First-principles data

At the rev-vdW-DF2 level, the band of the symmetric C-H stretch of CH3 bonded to Al (2 modes per cell) at the reacting site after the step Hf-O-H* + AlMe3 → Hf-O-AlMe2* + CH4 (earlier: HfCl4 binds at O-H and loses Cl as HCl, then H2O replaces the grafted group's Cl with OH, releasing HCl (three times)) on α-cristobalite SiO2(101) surface with 4.9 single silanol groups per nm² (1.6 nm² cell) (remark: the product may have lower forms) shows a mean length of the stretching bonds of 1.105 Å.